Calculated properties

We ran HISS on S on O's site in monoclinic HfO2 (P21/c) (on the O site with 3 Hf neighbours at a mean 2.08 Å, net spin 1 μB at charge +5 and 0 μB at charge +4) (remark: it has rearranged away from the named sites; one charge is never the lowest (negative U); the same atoms are lower as another defect; an unsure charge correction; such values missed their lab check) and found that its vertical emission energy if radiative (electron capture at charge +5) is 4.30 eV.